First-principles data

1. intermediate in the aqueous cleavage of the Si-O bond of Si(C2H5)(OH)2-OSiH3 (a cluster model of a low-k film or a silane's monolayer) by water, 3 further explicit waters, in pure water, associative path; at this point: adduct: ωB97M-V/SMD//B3LYP-D4 Wiberg bond index of the Si–O bond to the leaving group 0.53, central Si atomic charge (IAO) 1.76 e, IAO atomic charge on the departing O atom -1.04 e
2. α-quartz SiO2 (P3221), As on Si's site next to B on Si's site, charge 0, C1 symmetry, local vibrational mode: the 3rd highest of 3, in a phonon gap: HSE06 at r²SCAN's lattice (remark: its lab check passed, but had no case like this; the structure may be metastable in r2SCAN) vibrational frequency in the harmonic approximation 949 cm^-1
3. an isolated pair of neutral Zn and Cd atoms, lowest electronic state found, relative to the separate atoms: scalar-relativistic LDA (remark: not checked against measurements; the basis may hold a barely bound electron too tightly) two-body interaction energy at 0.3 Å separation 8946.9 eV
4. amorphous oxide of Ga and Zn in the atomic ratio 1:1, Zn atom (bonded to 4 O at 1.87 to 2.11 Å), no defects, quench #2: LAK on r²SCAN geometries (remark: such values missed their lab check; a learned potential made the glass) ⁶⁷Zn quadrupole coupling constant (C_Q) -25.1 MHz
5. Mo(C6H6)2 adsorbed on Mo(110) precovered with 9.1 NH per nm², 1.75 nm² cell: rev-vdW-DF2 (remark: the layer rearranges into a higher form than its reference, and a lower one may exist) net adsorbate charge (Bader partitioning of the electron density) -0.79 e, ΔΦ (after minus before adsorption) 0.04 eV, wavenumber of the stiffest harmonic adsorbate mode 3081 cm^-1
6. Al-Ta co-doped m-ZrO₂ (P21/c), 6.25 cat% Al and 6.25 cat% Ta, in-plane cell vectors of the polar phase's (001) plane scaled by -2% biaxial strain, own orientation of lowest energy, one special quasi-random Zr₂₈Al₂Ta₂O₆₄ cell: r²SCAN+rVV10 (remark: not checked against measurements) mean static k value at fixed strain 19.4, strain-clamped static relative permittivity normal to the film, longest cell axis out of plane and unique twofold axis in plane 16.3, mean electronic dielectric constant 4.89, smallest eigenvalue of the static εr tensor at zero strain change 16.1, intermediate principal static dielectric constant at constant strain 20.8, largest principal static εr at constant strain 21.2
7. interstitial O in amorphous In-Ga oxide (In:Ga = 2:1), at a site where it rests at charge 0 as a peroxide ion, with O bonded to Ga at 1.90 Å, In at 2.28 Å, and O bonded to Ga at 1.89 Å, In at 2.48 Å: r2SCAN (remark: a learned potential made the glass; not checked against measurements, and a related check on crystals missed; a single hole may be bound too weakly; one site in one model; a lower form of another sort isn't counted) effective electron–electron correlation energy U -0.24 eV
8. H-terminated Si(001)-(2×1) with a nearby top-layer Sb atom (one atom, nearest equivalent site not bonded to the reaction site), reaction H* + H* → H2(g) (recombinative desorption) at the two atoms of one dimer (Si-H and Si-H), no H on Sb, 2.36 nm² surface cell: r²SCAN+rVV10 ΔZPE‡ -0.10 eV, ΔZPE of reaction (to separated products) -0.16 eV
9. a bilayer of H-WSTe (Te-W-S from the bottom) on WSe2 midway between AbA BaB and AbA CbC stacking, sites lettered from the bottom, anions in capitals, strained to a common lattice: rev-vdW-DF2 (remark: not checked against measurements; sensitive to the choice of valence shells) relative stacking energy (AbA BaB set to zero) 34.83 meV per unit cell, interlayer distance between facing atomic planes 3.520 Å
10. α-aluminium oxide, point defect Rhᵢ, N↑ − N↓ equivalent to 2 μB at q = +1 and 1 μB at q = 0: r2SCAN offset ΔQ of the potential energy curve minima for charge states +1 and 0 5.77 amu^½ Å, largest atomic displacement between the +1 and 0 charge states 0.48 Å
11. antiparallel HfSe₂ bilayer undergoing an interlayer translation from the AbC AcB to the AbC BaC registry, under +2% biaxial strain, stacking listed bottom to top, anions in uppercase: optB86b-vdW (remark: the same calculation in r2SCAN+rVV10 missed its lab check; sensitive to the choice of valence shells) domain wall (DW) width (shear type, Frenkel-Kontorova estimate) 4.37 nm
12. amorphous InGaZnO₄ surface at a coverage of 6.9 OH per nm², surface O atom (bonded to H and Ga, and to Zr of the adsorbate; donating an H bond to O; 1.1 Å below the adsorbate-free surface's top heavy atom) beside intact adsorbed ZrCp(NMe2)3, 0.86 nm⁻² coverage: r²SCAN on r²SCAN+rVV10 geometries (remark: one small patch, and a learned potential made the glass; the surface is metastable, as it has a lower form; at best metastable, as a reacted form is lower) ground-state q_Bader(O) -1.36 e, Bader charge of O with the core hole (hole charge included) -0.91 e
13. ruthenium metal (Fm3̄m), As_Ru at the ISF on the (111) plane, relative to the bulk site: RPBE on rescaled r²SCAN geometries (VASP) (remark: not checked against measurements; the reference site may not be converged) E_seg (hexagonal stacking, 1.1 Å from the fault midplane) 0.491 eV, segregation energy in a cubic-stacked layer 3.2 Å from the fault centre 0.177 eV, segregation energy in a cubic-stacked layer 5.4 Å from the fault centre -0.030 eV
14. P-doped wurtzite Al₀.₇₅Sc₀.₂₅N (8.33% anion substitution), σ = 0, monodomain, single SQS configuration, Al₃₆Sc₁₂P₄N₄₄: LDA (remark: the same calculation in r2SCAN+rVV10 missed its lab check) piezo coefficient d33 16.4 pm/V, piezo coefficient d31 -5.6 pm/V, piezo coefficient d15 -2.6 pm/V, thin-film piezoelectric coefficient d33,f along c, substrate-clamped 10.71 pm/V
15. elementary step CH₃CH₂CH₂C* + * → CH₃CH₂CHC* + H* on tetragonal WSi₂(112) with Si termination: RPBE//rev-vdW-DF2 (remark: not checked against measurements) surface reaction energy ΔE, each adsorbate in its own cell 0.25 eV
16. a-Ga-Zn-O (Ga:Zn = 1:5) containing an H_i defect, structure 7, 150 atoms per cell: HSE06 + transition-state theory with r²SCAN prefactors (remark: a learned potential made the glass; the activation energy is too high, to judge by measurements) log₁₀ Dq (cm² s⁻¹), q = +1, at 100 °C -19.2, log₁₀ Dq (cm² s⁻¹), q = +1, at 200 °C -15.4, log₁₀ Dq (cm² s⁻¹), q = +1, at 300 °C -12.9, log₁₀ Dq (cm² s⁻¹), q = +1, at 400 °C -11.1